We ran HSE06 + SOC on positive charge carriers (holes) in zincblende CdSe and found that its 300 K Seebeck coefficient when doped to 1e+18 carriers per cubic centimeter is 501 μV/K, its 300 K Seebeck coefficient when doped to 1e+19 carriers per cubic centimeter is 306 μV/K, its 300 K Seebeck coefficient when doped to 1e+20 carriers per cubic centimeter is 132 μV/K and its 300 K Seebeck coefficient when doped to 1e+21 carriers per cubic centimeter is 44 μV/K.
When tetragonal Sc5Rh4Si10 [P4/mbm, no. 127] is calculated with GGA-PBEsol, the Drude plasma frequency in the a direction is 1.9 eV and the plasma energy along the c axis is 4.3 eV.